r²SCAN gives Mn4NdSi2 (space group P42/mnm, #136) (temperature: 300) (remark: without scattering by electrons or spins; metallic, and in good metals electrons carry most of the heat; the lattice part leaves out scattering by electrons, so may be too high) a maximum directional lattice thermal conductivity at 300 K from the Boltzmann transport equation with r2SCAN of 10.06 W/m-K, a r2SCAN-BTE orientationally averaged lattice thermal conductivity at 300 K in the isotopically pure limit of 8.23 W/m-K, a κ_L along a at 300 K (BTE, r2SCAN) of 7.06 W/m-K, a r2SCAN lattice thermal conductivity κ_L in the b direction at 300 K from the phonon Boltzmann equation of 7.06 W/m-K and a c-axis phonon thermal conductivity κ_ph at T = 300 K (Boltzmann transport equation, r²SCAN meta-GGA) of 10.06 W/m-K.
r2SCAN+rVV10 predicts that ordered Hg0.5Cd0.5Te (space group P-4m2, #115) (temperature: 300) has a maximum directional lattice thermal conductivity at 300 K from the Boltzmann transport equation with r2SCAN of 0.92 W/m-K, a r2SCAN-BTE orientationally averaged lattice thermal conductivity at 300 K in the isotopically pure limit of 0.88 W/m-K, a Γ_4ph/Γ_total of heat-carrying phonons at 300 K (r2SCAN, BTE) of 44.3 %, a κ-weighted median phonon MFP (r2SCAN, BTE, 300 K) of 10.1 nm, a κ_L along a at 300 K (BTE, r2SCAN) of 0.92 W/m-K and a r2SCAN lattice thermal conductivity κ_L in the b direction at 300 K from the phonon Boltzmann equation of 0.92 W/m-K.